Computed values

- CaF2 [Fm-3m], fluorite-type structure, in tension along [111], other stresses relaxed: r²SCAN ε_trans along [1-10] at ε_axial = +1% -0.3 %, ε_trans along [1-10] at ε_axial = +2.5% -0.8 %, ε_trans along [1-10] at ε_axial = +5% -1.5 %, ε_trans along [1-10] at ε_axial = +7.5% -2.2 %, ε_trans along [1-10] at ε_axial = +10% -2.8 %
- gas-phase ion-pair formation e⁻ + Si(nPr)(OMe) → Si(nPr)⁺ + OCH3⁻ + e⁻: B2GP-PLYP-D3(BJ)//ωB97X-D3(BJ) (remark: not checked against measurements) Eth (thermochemical, 0 K) 9.83 eV
- parallel bilayer of WS2 on MoS2 sliding from AbA BcB to AbA CaC stacking, sites lettered from the bottom, anions in capitals, strained to a common lattice: r2SCAN+rVV10 (remark: not checked against measurements) barrier to in-plane interlayer translation out of AbA CaC stacking 14.59 meV per unit cell, energy barrier per unit area for sliding out of AbA CaC stacking 1.674 meV/Å^2, sliding barrier (out of AbA BcB stacking) 13.68 meV per unit cell, max. interlayer shear stress (initial stacking AbA CaC) 458 MPa
- amorphous TiO2 film surface with an areal OH density of 4.1/nm², reaction Mo(MeCp)(CO)2(NO) → Mo(CO)2(NO)* + MeCp* (Mo(MeCp)(CO)2(NO) = dicarbonyl(methylcyclopentadienyl)(nitrosyl)molybdenum), 1.46 nm² cell: r2SCAN+rVV10 (remark: this method missed its lab check on barriers; a lower path may exist; one patch of a glass that a learned potential made; the saddle may be that of another motion) ETS − EIS, with the adsorbed state as initial state (IS) 1.86 eV, ΔE‡ relative to the separated reactants 0.85 eV
- SiY [Cmcm], O in an interstitial position (O_i): GGA-PBEsol (remark: not checked against measurements) formation energy relative to the most stable O site in the extreme Y-rich limit, where a native defect has zero formation energy 0.89 eV, formation energy relative to the most stable O site in the extreme Si-rich limit, where a native defect has zero formation energy 0.00 eV, relative formation energy of O (most stable site = 0) at chemical potentials midway between the two limits 0.00 eV
- amorphous In-Ga oxide (In:Ga = 1:1), Ga atom (bonded to 5 O; 3.68 Å from the defect) at interstitial H (charge -1; as a hydroxyl; nearest metals Ga at 2.5 Å, In at 2.6 Å, Ga at 2.8 Å, In at 3.2 Å and In at 3.3 Å): HSE06 on r2SCAN geometries (remark: such values missed their lab check; a learned potential made the glass; metals trap two of the electrons, and in HSE06 such forms are almost never as stable as charge +1) ⁷¹Ga quadrupolar coupling constant C_Q 17.3 MHz
- V_O near the a-SiO2/a-InGaZnO4 interface, model 2, 1.2 Å into the amorphous InGaZnO4 from interface 1, total charge 0, reaction: the O vacancy + H2 → 2 H on its cations: r2SCAN + harmonic transition-state theory (remark: one path at one site in one model; the products have a lower arrangement; only H's modes are counted, with one too many at the saddle; no tunnelling; not checked against measurements) ratio of reverse rate constants for H and D, kr(H)/kr(D), at 125 °C 1.4, ratio of reverse rate constants for H and D, kr(H)/kr(D), at 400 °C 1.2
- bare cubic TaN(100), distorted, reaction MoO2Cl2 → MoO2Cl* + Cl*, 1.54 nm² cell, gas at 10 Pa: transition-state theory on rev-vdW-DF2//r2SCAN+rVV10 (remark: this method missed its lab check on sticking probabilities; a higher saddle may lie on the way; a structure isn't fully relaxed; its electronic state is in doubt; the ideal slab's distortion is peculiar to this cell; the saddle may be that of another motion) activation energy of the reaction from the adsorbed state, from the local Arrhenius slope at 250 °C 0.90 eV, log10 of the rate constant from the adsorbed state in s⁻¹ at 250 °C 4.1, base-10 logarithm of the per-site forward rate in s⁻¹ at 250 °C, assuming no reverse reaction 3.8
- PtSi(201) surface [Pnma], outer planes as cut: Pt/Si/Pt/Pt at depths of 0.0/0.2/0.3/1.3 Å, axes: 5.7 × 3.6 × 6.0 Å: rev-vdW-DF2 (remark: not checked against measurements) surface formation energy (at mid-range chemical potentials) 1.89 J/m^2, surface formation energy (Si-poor limit) 1.80 J/m^2, surface formation energy (Si-rich limit) 1.98 J/m^2
- adsorption structure of NH2 on bare, non-hydroxylated α-Al2O3(0001), coverage 0.73 per nm², intact: ωB97M-V//r2SCAN+rVV10 (remark: not checked against measurements) adsorption energy (negative if bound) -1.45 eV
- atomic Al overlayer on NiAl(110) with both Al and Ni exposed, 0.94 nm² cell: rev-vdW-DF2 work function for an areal density of 1.1 adsorbates per nm² 4.63 eV, mean net charge per adsorbate from Bader analysis, coverage 1.1 per nm² 0.68 e, work function for an areal density of 12.8 adsorbates per nm² 4.40 eV, mean net charge per adsorbate from Bader analysis, coverage 12.8 per nm² 0.29 e
- (100)-oriented Si substrate (2×1, every dimer atom bonded to one H) relative to an amorphous SiO2 substrate (4.1 OH/nm²), initial uptake of tricarbonyl(trimethylenemethane)ruthenium with no inhibitor, precursor at 10 Pa: transition-state theory on HSE06-D3(BJ)//r2SCAN+rVV10 (no better than guessing on published processes) (remark: r2SCAN+rVV10 missed its lab check on sticking probabilities; first steps on ideal surfaces, not a film's selectivity; one patch of a glass that a learned potential made; the limits are for a further step that takes 1 s or no time; the reference surface relaxed to a lower form; the slab has a lower form; this approach missed its lab check on selectivity; uptake on H-terminated Si is rough) lower limit of the log10 uptake rate ratio (H-terminated Si/SiO2) at 250 °C -7.3, lower limit of the log10 uptake rate ratio (H-terminated Si/SiO2) at 350 °C -5.8, upper bound on log10 of the ratio of the uptake rate on H-terminated Si to that on SiO2 at 250 °C -5.1, upper bound on log10 of the ratio of the uptake rate on H-terminated Si to that on SiO2 at 350 °C -1.9